First-principles data

At the r2SCAN+SOC level, HfAlC2 (P4/mmm) shows a formation enthalpy of -0.18 eV per atom. According to rVV10, a nanosheet of As₃Se₄ (R-3m) (1-layer) has a workfunction of 4.64 eV. At the r2SCAN+SOC level, TiRh7 (Fm-3m) shows a density of states N(E) averaged over approximately EF ± 0.4 eV of 0.953 states/eV per atom. According to HSE06, Sc₂CuS (001) (Cmcm) (slab thickness = 11.2 Å) has a theoretical band-gap energy of 0.00 eV. According to PBEsol+DMFT, BaPdNiO₄ (Imma) has a largest persistent d-electron local moment in the paramagnet of 1.870 μ_B and a largest instantaneous d-shell magnetic moment of 1.911 μ_B. At the r2SCAN+D3(BJ) level, a substitutional tungsten impurity at the molybdenum site in ZrMo₂VS₈ (Imm2) (1 out of 4) shows a substitution energy of 0.18 eV. At the SevenNet-0+D3(BJ) (machine-learned potential) level, Ba₄Zn₃F₁₄ (P-62m) shows a formation enthalpy of -3.23 eV per atom. According to OFR2, a substitutional niobium impurity at the titanium site (6-fold site) in Ti₂Co (Fd-3m) (1 out of 16) (remark: doubtful: it includes the strain energy of another functional's geometry) has a substitution energy of 0.50 eV. At the HSE06 level, a substitutional tantalum impurity at the titanium site in gamma TiAl (1 out of 16) shows a substitution energy of 0.18 eV. According to GLLB-SC, Mg₂Ge₂PSb₂As (C2) has a theoretical band-gap energy of 1.25 eV. At the HSE06 level, a neutral missing uranium atom in CsUAgSe₃ (Cmcm) (simulation box of 36 atoms) shows a density of states N(E) averaged over approximately EF ± 0.4 eV of 0.099 states/eV per atom, a spin polarization around the Fermi energy of 32.32 %, a total magnetization of the cell of 6 μ_B and a largest atomic spin magnetic moment of 1.727 μ_B. At the r2SCAN+rVV10 level, Ba₇Tl₁₂Zn₂S₁₄ (P1) (dopants on nearby sites) shows a theoretical maximum gap around the Fermi energy of 1.808 eV and a theoretical occupied-unoccupied gap of 1.808 eV. According to PET-MAD-S 1.6+D3(BJ) (machine-learned potential), In₂Al₆As₆BiSb (Cm) has a formation enthalpy of -0.36 eV per atom. According to HSE06, Fe₈Si (101) (I4/mmm) (slab thickness = 12.5 Å) (remark: doubtful: it includes the strain energy of another functional's geometry) has a surface energy per unit area of -0.88 J/m^2. According to r2SCAN, a substitutional selenium impurity at the iodine site (2-fold site) in Cd₃SbClI₂ (Pm) (1 out of 8) has an a-axis length of 7.636 Å, a unit-cell parameter b of 4.464 Å, a lattice constant c of 7.772 Å, a doped-site bond distance d_avg, averaged over the 2 nearest neighbours of 2.490 Å and a volume change per atom of -1.994 %. At the CAM-B3LYP level, In₆Ga₂As₄Sb₃P (Fmm2) shows a theoretical band-gap energy of 2.55 eV. According to r2SCAN, FrLiZnPo₂ (I-4m2) has a mean atomic volume of 34.8 Å3/atom. At the PBEsol level, RhAgAuZn₃ (I4/mmm) shows a mean atomic volume of 14.5 Å3/atom. At the r2SCAN+SOC level, the (010) surface of Sr2AlGeP (P21/m) (16.9 Å film) (remark: doubtful: it includes the strain energy of another functional's geometry) shows a surface energy per unit area of 0.91 J/m^2. According to r2SCAN, CaAg₂Si₂ (Fmmm) has an a-axis length of 6.011 Å, a unit-cell parameter b of 6.016 Å, a lattice constant c of 10.54 Å, a density ρ of 5.439 g/cm3, a nearest-neighbor distance averaged over all atoms of 2.595 Å and an average nearest-neighbor distance around Si (CN = 5) of 2.535 Å. At the v2-sregTM level, NiAs-type NiPo (10-10) (slab thickness = 3.6 Å) shows a workfunction of 4.11 eV. According to vdW-DF3-opt2, a neutral Sc vacancy (next to 1 Rh, 3 Sc and 12 Zn) in Sc3RhZn8 (Cm) (36-atom cell) has a density of states N(E) averaged over approximately EF ± 0.4 eV of 0.517 states/eV per atom. According to PBEsol, neutral antisite gallium on the manganese sublattice (next to 4 Mn and 4 Rh) in Mn₂RhGa (F-43m) (vs. pure elements, 32 atoms/cell) (remark: not the ground state) has a formation energy of -1.26 eV. At the r2SCAN+D4 level, a substitutional phosphorus impurity at the oxygen site in AgNCO (P2₁/m) (1 out of 8) shows a substitution energy of 1.52 eV.